First-principles data

| Crystal | Case | Method | Remark | Desorption energy of the etch product [eV] |
|---|---|---|---|---|
| ZnF₂ surface with (110) orientation | reaction Zn(Me2amd)* + F* → Zn vacancy + ZnF(Me2amd)(g) (Me2amd = N,N'-dimethylacetamidinate) at a top Zn atom (originally bonded to 5 F), in-plane supercell area: 1.65 nm2 | r2SCAN+rVV10 | not checked against measurements | 4.16 |
| chlorinated m-HfO₂(1̄11) with 9.2 Cl/nm² | reaction Hf(acac)* + 3 Cl* → Hf vacancy + HfCl3(acac)(g) at a top Hf atom (originally bonded to 4 O and 3 Cl), in-plane supercell area: 1.31 nm2 | RPBE//r2SCAN+rVV10 | not checked against measurements; includes the strain of a crowded layer; may include a rearrangement of the surface | 0.07 |
| CoCl₂ surface with (101̄4) orientation | reaction Co(THF)2* + 2 Cl* → Co vacancy + CoCl2(THF)2(g) at a top Co atom (originally bonded to 5 Cl), in-plane supercell area: 1.49 nm2 | r2SCAN+rVV10 | not checked against measurements | 2.16 |
| rutile SnO₂(110) fluorinated to a coverage of 9.3 F atoms/nm² | reaction Sn(hfac)3* + F* → Sn vacancy + SnF(hfac)3(g) at a top Sn atom (originally bonded to 5 O and 1 F), in-plane supercell area: 1.29 nm2 | ωB97M-V//r2SCAN+rVV10 | not checked against measurements; a state may be metastable; crowded by its periodic images; sensitive to the slab's thickness | 3.49 |